Simulation summary

tetragonal AgAuCs2F6 (I4/mmm) / HSE06 hybrid DFT / computed energy band gap: 1.1 eV
monoclinic GeO6Ti2 (C2) / HSE06 hybrid DFT / computed energy band gap: 5.1 eV